Calculated properties

## Cs4Pb3P4S15 in P1
DFT (r2SCAN) results
formation energy: -0.83 eV per atom